Calculations on Mo3Ru5 (Pmm2) (-3% biaxial strain in the (001) plane) with r²SCAN yield a DOS near EF (about ±0.2 eV) of 0.958 states/eV per atom, an energy difference ΔE with respect to the unstrained lattice of 45.41 meV/atom and an avg. in-plane stress (+ = tension) of -17.35 GPa.